DFT results

| Compound | Symmetry | Functional | Result |
|---|---|---|---|
| Be2(BO3)I | R-3c | r²SCAN | number of electrons in occupied 2p states per B atom 1.0; VBM-referenced center of mass of the occupied B 2p partial DOS -7.68 eV; number of electrons in occupied 2p states per O atom 5.0; VBM-referenced center of mass of the occupied O 2p partial DOS -6.43 eV; number of electrons in occupied 5p states per I atom 5.3; VBM-referenced center of mass of the occupied I 5p partial DOS -1.21 eV |
| Nb4Rh | Fmmm, #69 | r²SCAN | number of electrons in occupied 4d states per Nb atom 4.2; DOS-weighted average of E − E_F over occupied Nb 4d states -1.84 eV; number of electrons in occupied 4d states per Rh atom 8.2; DOS-weighted average of E − E_F over occupied Rh 4d states -2.94 eV |
| Ni7Pt5 | C2/m, #12 | r²SCAN | number of electrons in occupied 3d states per Ni atom 8.7; DOS-weighted average of E − E_F over occupied Ni 3d states -2.17 eV; number of electrons in occupied 5d states per Pt atom 9.0; DOS-weighted average of E − E_F over occupied Pt 5d states -3.78 eV |
| Pd4Cu2Ag3 | C2/m, #12 | r²SCAN | number of electrons in occupied 4d states per Pd atom 9.5; DOS-weighted average of E − E_F over occupied Pd 4d states -2.19 eV; number of electrons in occupied 3d states per Cu atom 9.8; DOS-weighted average of E − E_F over occupied Cu 3d states -1.98 eV; number of electrons in occupied 4d states per Ag atom 9.8; DOS-weighted average of E − E_F over occupied Ag 4d states -4.47 eV |
| C10H14AuF3N5O2P | P-1, #2 | r²SCAN+rVV10 | number of electrons in occupied 5d states per Au atom 9.6; VBM-referenced center of mass of the occupied Au 5d partial DOS -2.46 eV; number of electrons in occupied 2p states per C atom 2.6; VBM-referenced center of mass of the occupied C 2p partial DOS -5.67 eV; number of electrons in occupied 3p states per P atom 2.4; VBM-referenced center of mass of the occupied P 3p partial DOS -4.10 eV |
| Bi14MoO24 | I4/m, #87 | r²SCAN | number of electrons in occupied 2p states per O atom 5.0; VBM-referenced center of mass of the occupied O 2p partial DOS -2.31 eV |
| BaH4I2O10·2H2O | C2/c, #15 | r²SCAN | number of electrons in occupied 2p states per O atom 5.0; VBM-referenced center of mass of the occupied O 2p partial DOS -2.42 eV |
| KCmS2 | R-3m, #166 | r²SCAN+rVV10 | number of electrons in occupied 3p states per K atom 6.0; VBM-referenced center of mass of the occupied K 3p partial DOS -12.91 eV; Cm 6d orbital occupancy per atom 1.8; Cm 5f orbital occupancy per atom 7.1; centre of the filled Cm 5f band with respect to the valence band maximum -2.06 eV; number of electrons in occupied 3p states per S atom 4.8 |
| UN2 | Fm-3m | r²SCAN | number of electrons in occupied 6d states per U atom 1.8; VBM-referenced center of mass of the occupied U 6d partial DOS -3.79 eV; number of electrons in occupied 5f states per U atom 2.6; VBM-referenced center of mass of the occupied U 5f partial DOS -1.83 eV; number of electrons in occupied 2p states per N atom 3.6; VBM-referenced center of mass of the occupied N 2p partial DOS -2.61 eV |
| Rb2Mg3GeP4 | C222, #21 | r²SCAN+rVV10 | number of electrons in occupied 4p states per Rb atom 6.0; VBM-referenced center of mass of the occupied Rb 4p partial DOS -11.26 eV; number of electrons in occupied 4s states per Ge atom 1.3; VBM-referenced center of mass of the occupied Ge 4s partial DOS -9.40 eV; number of electrons in occupied 4p states per Ge atom 2.6; number of electrons in occupied 3p states per P atom 4.5 |
| TaOBr2 | C2/m | r²SCAN+rVV10 | number of electrons in occupied 5d states per Ta atom 3.0; VBM-referenced center of mass of the occupied Ta 5d partial DOS -3.40 eV; number of electrons in occupied 2p states per O atom 4.8; VBM-referenced center of mass of the occupied O 2p partial DOS -4.19 eV; number of electrons in occupied 4p states per Br atom 5.2; VBM-referenced center of mass of the occupied Br 4p partial DOS -3.34 eV |
| RbBiIn2Br6 | R3, #146 | r²SCAN+rVV10 | number of electrons in occupied 4p states per Rb atom 6.0; VBM-referenced center of mass of the occupied Rb 4p partial DOS -10.05 eV; number of electrons in occupied 6s states per Bi atom 2.0; VBM-referenced center of mass of the occupied Bi 6s partial DOS -9.95 eV; number of electrons in occupied 6p states per Bi atom 2.0; number of electrons in occupied 5s states per In atom 1.9 |
| Pb4O(PO4)2 | P21/c | r²SCAN | number of electrons in occupied 2p states per O atom 5.0; VBM-referenced center of mass of the occupied O 2p partial DOS -2.81 eV |
| Rb2TiAt6 | Fm-3m, #225 | r²SCAN+rVV10 | number of electrons in occupied 4p states per Rb atom 6.0; VBM-referenced center of mass of the occupied Rb 4p partial DOS -11.00 eV; number of electrons in occupied 3d states per Ti atom 2.6; VBM-referenced center of mass of the occupied Ti 3d partial DOS -2.38 eV; number of electrons in occupied 6p states per At atom 5.4; VBM-referenced center of mass of the occupied At 6p partial DOS -1.83 eV |
| Ce2SnAt2 | R-3m, #166 | r²SCAN+rVV10 | number of electrons in occupied 5d states per Ce atom 1.8; VBM-referenced center of mass of the occupied Ce 5d partial DOS -1.93 eV; number of electrons in occupied 4f states per Ce atom 1.2; VBM-referenced center of mass of the occupied Ce 4f partial DOS -0.07 eV; number of electrons in occupied 5s states per Sn atom 1.4; VBM-referenced center of mass of the occupied Sn 5s partial DOS -6.28 eV |
| C12H16Br2O2 | P-1 | r²SCAN+rVV10 | number of electrons in occupied 4p states per Br atom 5.1; VBM-referenced center of mass of the occupied Br 4p partial DOS -1.80 eV |